Simulation summary

At the r2SCAN level, Sc3TiAl4 in P4/mmm shows a local magnetic moment on Ti of 0.74 μ_B.